PBEsol run on RuPt4NiSi4 (No. 38) (remark: doubtful) finished: density of states within about 0.2 eV of the Fermi energy = 0.407 states/eV per atom
PET-OMat-S (machine-learned potential) run on ZrNi2Zn3 (No. 191) finished: lowest optical-branch frequency at the BZ center (negative for an imaginary mode) = 43.58 1/cm
PBEsol+SOC run on CrPd2Ag (No. 123), at 16 GPa finished: magnetic moment = 0.8 μ_B/atom
SevenNet-l3i5 (machine-learned potential) run on MnNbZn6 (No. 123) finished: formation energy = -0.1 eV/atom